With B3LYP-D4/C-PCM, we obtain for the third transition state in the aqueous cleavage of the Si-H bond of SiH(SiH3)F-H (a cluster model of silicon) by OH⁻ (3 further explicit waters, etchant at 1 mol/L, associative path; at this point: H transfer) a Si–H_LG distance (LG: leaving group) of 3.331 angstrom and a magnitude of the imaginary wavenumber of 636 cm-1.
With B3LYP-D4/C-PCM, we obtain for the intermediate in the aqueous oxidation of the Si-H bond of SiH(OH)2-H by HO2⁻ (3 further explicit waters, etchant at 1 mol/L, multistep oxidation; at this point: adduct) a Si–H_LG distance (LG: leaving group) of 1.494 angstrom.
With ωB97X-D3(BJ), we obtain for the gas-phase ligand exchange SiH$_2$(CH$_3$)(N(CH$_3$)$_2$) + AlH$_3$ → SiH$_3$N(CH$_3$)$_2$ + AlH$_2$(CH$_3$) a distance between the newly bonded Si and H atoms in the first product of 1.49 angstrom, a Mayer bond order of the new Si-H bond in the first product of 0.95, a Si Hirshfeld charge (first product) of 0.34 e, a length of the newly formed Al–C bond in the second product of 1.95 angstrom, a BO_Mayer(Al–C) of the new bond in product 2 of 1.07 and a Hirshfeld charge on Al in the second product of 0.52 e.
Calculations on the gas-phase insertion SiH(N(CH3)2)3 + SiF2 → CH3N(CH3)Si(N(CH3)2)(SiHF2)N(CH3)CH3 with ωB97X-D3(BJ) yield an interatomic distance of the former Si–H bond in the product of 3.30 angstrom, a Mayer bond order (MBO) of the cleaved Si–H bond in the product of 0.00, a Si-Si distance (new bond in the product) of 2.34 Å, a Si-Si Mayer bond order (new bond in the product) of 0.92, a Si–H internuclear separation for the product's new bond of 1.49 angstrom and a Si–H Mayer bond order in the product (new bond) of 0.93.
With B3LYP-D4/C-PCM, we obtain for the intermediate in the aqueous oxidation of the Si-H bond of SiH(GeH3)(OH)-H (a cluster model of SiGe) by HO2⁻ (3 further explicit waters, etchant at 1 mol/L, multistep oxidation; at this point: adduct) a Si–H_LG distance (LG: leaving group) of 1.493 angstrom.
With B3LYP-D4/C-PCM, we obtain for the first transition state in the aqueous oxidation of the Si-H bond of SiH2(SiH3)-H (a cluster model of silicon) by H2O2 with F⁻ (3 further explicit waters, etchant at 1 mol/L, its parts already together, multistep oxidation; at this point: Si-F forms) a Si–H_LG distance (LG: leaving group) of 1.532 angstrom, a magnitude of the imaginary wavenumber of 78 cm-1, an internuclear distance of the nascent Si–F bond of 2.261 angstrom and an angle between the forming bond and the leaving-group bond of 178 degrees.
With B3LYP-D4/C-PCM, we obtain for the second transition state in the aqueous oxidation of the Si-H bond of SiH(GeH3)(OH)-H (a cluster model of SiGe) by peracetic acid (3 further explicit waters, etchant at 1 mol/L, multistep oxidation; at this point: 2 H transfers) a Si–H_LG distance (LG: leaving group) of 1.489 angstrom and a magnitude of the imaginary wavenumber of 351 cm-1.